* tetragonal LaScTiIr$_{2}$ (100) surface [I$\bar{4}$m2, no. 119], 8.5 Å thick film: optB86b-vdW work function 3.47 eV
* tetragonal Zr$_{2}$WGe$_{2}$ (100) surface [P4/mbm, no. 127], 10.2 Å thick film: HSE06 hybrid DFT work function 4.03 eV
* tetragonal InBi$_{3}$Te$_{4}$ (100) surface [I4/mmm, no. 139], 16.0 Å thick film: BEEF-vdW work function 4.09 eV
* tetragonal Sc$_{4}$RhPd$_{3}$ (110) surface [P4/mmm, no. 123], 11.3 Å thick film: DFT (PBEsol) work function 3.78 eV
* LaHg2, (11-20) film, about 8 Å thick, with Cd for the outermost Hg: DFT (PBEsol) work function 3.75 eV
* tetragonal IrCoGa$_{2}$ (110) surface [P4/mmm, no. 123], 6.3 Å thick film: DFT-LDA work function 5.08 eV
* tetragonal Pt$_{4}$NiAg (110) surface [P4/mmm, no. 123], 7.8 Å thick film: DFT-LDA work function 5.48 eV
* tetragonal CaCo$_{2}$B$_{2}$N (100) surface [I4/mmm, no. 139], 3.4 Å thick film: r2SCAN+rVV10 work function 3.89 eV
* hexagonal Ti$_{3}$ZnN (10$\bar{1}$0) surface [P6$_{3}$/mmc, no. 194], 9.8 Å thick film: DFT (PBEsol) work function 4.35 eV
* tetragonal HfZrTi$_{2}$As$_{2}$ (100) surface [I4mm, no. 107], 3.7 Å thick film: r2SCAN meta-GGA work function 3.78 eV
* orthorhombic BaRh$_{2}$In$_{5}$ (010) surface [Immm, no. 71], 19.5 Å thick film: DFT (PBEsol) work function 3.66 eV
* monoclinic Hf$_{4}$NiGe$_{4}$ (110) surface [C2/m, no. 12], 3.5 Å thick film: r2SCAN meta-GGA work function 4.50 eV